Relaxed structures from a DFT study of the reaction Rh(acac)(cod)* → Rh(cyclo[CH2CH2CHCHCH2CHCHCH])(acac)* + H* on Rh(111) precovered with 7.6 O per nm²

They can include metastable forms and reference structures, such as a clean host or a free molecule. Learned potentials proposed many of the starting structures, and made any amorphous part.

A slab (O12Rh100), relaxed in rev-vdW-DF2 with the first 50 atoms held:
112
Lattice="13.4753 0 0 -6.7377 11.67 0 0 0 27.5" pbc="T T F"
Rh 0 1.556 6
Rh 2.695 1.556 6
Rh 5.39 1.556 6
Rh 8.085 1.556 6
Rh 10.78 1.556 6
Rh -1.347 3.89 6
Rh 1.348 3.89 6
Rh 4.043 3.89 6
Rh 6.738 3.89 6
Rh 9.433 3.89 6
Rh -2.695 6.224 6
Rh 0 6.224 6
Rh 2.695 6.224 6
Rh 5.39 6.224 6
Rh 8.085 6.224 6
Rh -4.043 8.558 6
Rh -1.347 8.558 6
Rh 1.348 8.558 6
Rh 4.043 8.558 6
Rh 6.738 8.558 6
Rh -5.39 10.892 6
Rh -2.695 10.892 6
Rh 0 10.892 6
Rh 2.695 10.892 6
Rh 5.39 10.892 6
Rh 1.348 0.778 8.2
Rh 4.043 0.778 8.2
Rh 6.738 0.778 8.2
Rh 9.433 0.778 8.2
Rh 12.128 0.778 8.2
Rh 0 3.112 8.2
Rh 2.695 3.112 8.2
Rh 5.39 3.112 8.2
Rh 8.085 3.112 8.2
Rh 10.78 3.112 8.2
Rh -1.347 5.446 8.2
Rh 1.348 5.446 8.2
Rh 4.043 5.446 8.2
Rh 6.738 5.446 8.2
Rh 9.433 5.446 8.2
Rh -2.695 7.78 8.2
Rh 0 7.78 8.2
Rh 2.695 7.78 8.2
Rh 5.39 7.78 8.2
Rh 8.085 7.78 8.2
Rh -4.043 10.114 8.2
Rh -1.347 10.114 8.2
Rh 1.348 10.114 8.2
Rh 4.043 10.114 8.2
Rh 6.738 10.114 8.2
Rh 2.699 0.007 10.342
Rh 5.403 0.004 10.353
Rh 8.096 0.01 10.377
Rh 10.769 0.003 10.383
Rh 13.468 0.005 10.376
Rh -1.351 2.339 10.351
Rh 1.333 2.339 10.373
Rh 6.75 2.342 10.359
Rh 9.451 2.335 10.393
Rh 4.04 2.35 10.357
Rh -2.692 4.67 10.421
Rh -0.016 4.68 10.386
Rh 2.683 4.665 10.356
Rh 5.4 4.659 10.355
Rh 8.101 4.662 10.365
Rh -1.354 6.987 10.383
Rh 1.354 7.011 10.38
Rh 4.043 6.999 10.379
Rh 6.734 6.989 10.38
Rh 9.423 6.994 10.358
Rh -5.384 9.329 10.353
Rh -2.688 9.33 10.352
Rh -0.01 9.334 10.357
Rh 2.683 9.326 10.363
Rh 5.392 9.34 10.358
Rh 2.728 1.547 12.515
Rh 5.345 1.552 12.519
Rh 6.796 8.585 12.519
Rh -5.331 10.877 12.515
Rh -2.683 10.948 12.516
Rh 8.054 1.526 12.555
Rh 4.037 3.83 12.589
Rh 1.392 3.856 12.607
Rh -0.047 6.231 12.644
Rh 2.721 6.277 12.64
Rh 5.375 6.268 12.636
Rh 4.06 8.533 12.569
Rh -4.077 8.632 12.569
Rh -1.386 8.646 12.633
Rh 5.449 10.815 12.625
Rh -0.066 10.96 12.574
Rh 0.079 1.496 12.661
Rh 10.795 1.501 12.706
Rh 6.697 3.847 12.662
Rh -1.322 3.913 12.714
Rh -2.684 6.265 12.67
Rh 8.069 6.277 12.656
Rh 1.343 8.591 12.67
Rh 2.679 10.934 12.662
Rh 9.411 3.862 12.81
O 4.044 5.359 13.83
O 1.364 5.452 13.81
O 6.702 5.485 13.843
O -0.038 7.815 13.847
O -2.8 7.935 13.848
O 4.064 10.009 13.836
O 12.223 0.669 13.859
O 7.979 2.937 13.887
O 0.107 3.07 13.858
O 10.825 3.068 13.904
O 9.435 5.539 13.882
O 1.235 10.247 13.851
